Simulation summary

crystal  symmetry  functional  remark  highest optical phonon frequency at Γ [cm-1]
Ca₂AuGa₃  Cm, no. 8  PET-OMat-S (machine-learned potential)  without LO-TO splitting  203